DFT results

zincblende SiGe, (110) face, 7.9 Å thick hydrogen-passivated film
functional: PET-OMAD-S (machine-learned potential)
E_surf with the bulk solid and H2 molecules as reference states: 0.227 J m⁻²

GeSi7 [Cmm2, orthorhombic], (010) face, 9.5 Å thick hydrogen-passivated film
functional: GGA-PBEsol
remark: doubtful: it includes the strain energy of another functional's geometry
E_surf with the bulk solid and H2 molecules as reference states: 0.418 J m⁻²